Crystal; Case; Theory; Remark; Adsorption energy before reaction (negative if bound) [eV]; Reaction energy (from the separated reactants to the separated products) [eV]; Reaction energy (from the separated reactants to the adsorbed products, before desorption) [eV]; Desorption energy of the gaseous product [eV]
H-covered Si(001)-2×1 with rebonded SB steps; "reaction Si2H6(g) + H* → SiH3* + SiH4(g) (exchange with a surface group; the molecule's Si atom gives one of its own H atoms to the leaving group, and takes the surface's) at a surface Si atom that is rebonded to a step, 4.73 nm² cell"; HSE06-D3(BJ)//r2SCAN+rVV10; not checked against measurements; -0.56; -0.38; -0.67; 0.29